Calculations on LiSiB [P-6m2, No. 187] with HSE06 yield a calculated energy band gap of 0.33 eV.
With r²SCAN, we obtain for Rb2AgSbO4 [P4/mmm] a calculated energy band gap of 0.26 eV.